orthorhombic SrGeO3 (space group P2_12_12_1) was studied in r²SCAN, where its electron effective mass equals 0.43 m_e.
monoclinic Mg2Cr2O7 (space group C2/m) was studied in r²SCAN+U, where its electron effective mass equals 2.50 m_e.
Pd2ZrO6 (space group P-31m) was studied in r²SCAN, where its electron effective mass equals 1.10 m_e.
rhombohedral Ba3SmInS6 (space group R-3c) was studied in r²SCAN+rVV10, where its electron effective mass equals 0.63 m_e.
monoclinic CsRbAgCl3 (space group P2_1/m) was studied in r²SCAN+rVV10, where its electron effective mass equals 0.75 m_e.
orthorhombic BaSr2PbBr8 (space group Pmmm) was studied in r²SCAN+rVV10, where its electron effective mass equals 1.30 m_e.
Cs2CoCrS4 (space group Fddd) was studied in r²SCAN+rVV10, where its electron effective mass equals 5.10 m_e.
Within r²SCAN+rVV10, hexagonal Cd(OH)Cl (space group P6_3mc) is found to have an electron effective mass of 0.33 m_e.